Computed values

When Hf$_{0.5}$Zr$_{0.5}$O$_{2}$ (polar orthorhombic Pca2₁) doped with Eu on 12.5% of the cation sublattice and charge-balanced by vacancies on 3.12% of O sites (σ = 0, single SQS configuration, Hf$_{14}$Zr$_{14}$Eu$_{4}$O$_{62}$) is calculated with r²SCAN+rVV10, the average Born effective charge of Eu is 4.04 e, the average Born effective charge of Hf is 5.17 e, the average Born effective charge of Zr is 5.28 e and the average Born effective charge of O is -2.62 e.